Formula; Case; Theory; Remark; F 1s BE shift (reference: F attached to H in HF vapor) [eV]
amorphous Al2O3 with 7.2 OH per nm²; F atom (bonded to Al of the surface) of reacted HF (split into F (on Al) and H (on O)), coverage 0.90 per nm²; PBEsol ΔSCF on r²SCAN+rVV10 geometries; "not checked against measurements; one small patch, and a learned potential made the glass; the surface is metastable, as it has a lower form; other products may be lower"; -4.41